Simulation summary

## dissociation step *Al(CH3)3 → *Al(CH3)2 + *CH3 on I/Mo(110) with 5.3 I atoms per nm² already on the surface, cell cross-section 1.12 nm^2
RPBE//rev-vdW-DF2 results
remark: getting through the layer probably has a higher barrier; DFT didn't follow the whole path
apparent activation energy relative to the gas-phase reactant: 1.46 eV

## RhCl(CO)2(ads) → Rh(CO)2(ads) + Cl(ads) on Rh(111) at a Zn precoverage of 15.9 nm⁻², cell cross-section 1.01 nm^2
optB88-vdW//rev-vdW-DF2 results
remark: the same calculation in rev-vdW-DF2 missed its lab check on clean surfaces' barriers
apparent activation energy relative to the gas-phase reactant: -2.22 eV
TS energy shift, covered minus clean surface, gas-referenced: 1.08 eV